First-principles data

LiB6C (Amm2), neutral B vacancy (site 3 of 5), 64-atom cell by HSE06 (remark: doubtful: the run may have ended in a false, metastable or unconverged electronic or spin state) => computed widest gap near the Fermi level 0.376 eV, computed gap between filled and empty levels 0.000 eV, net spin moment of the cell 0.500 μB, largest spin moment on one atom 0.042 μB
Ba2SnTe3 (P-3m1), neutral Te vacancy (next to 6 Ba), 24-atom cell by r²SCAN => mean outward shift of the defect site's first shell of neighbours -0.003 Å, largest shift of a host atom 0.040 Å
Fe2P2O7 (P21/c), (010) surface, 14.7 Å film by PBEsol => net magnetic moment 0.73 μB/atom
Mg2Zn2S3Se (Pm), neutral Mg vacancy (next to 4 S), 32-atom cell by r²SCAN => mean outward shift of the defect site's first shell of neighbours 0.005 Å, largest shift of a host atom 0.099 Å
In2AuNiPd(11-20) surface (P3m1, No. 156), 6.6 Å thick film by MACE-MPA-0 (machine-learned potential) => surface energy 0.77 J/m2
Pb5SSe2Te2 (C2/m), (010) surface, 6.6 Å film by PBEsol => work function 4.34 eV
ilmenite-type ZnSiO3 (R-3), Pt substituting for Zn, 7.14% Pt by HSE06 => computed widest gap near the Fermi level 3.276 eV, computed gap between filled and empty levels 3.276 eV, net spin moment of the cell 2 μB, largest spin moment on one atom 1.321 μB
BiIn2NaI6 (R3, No. 146), neutral Na_In defect (site 1 of 2), 30-atom supercell, referenced to the pure elements by r²SCAN+rVV10 (remark: doubtful: it includes the strain energy of another functional's geometry) => formation energy -1.81 eV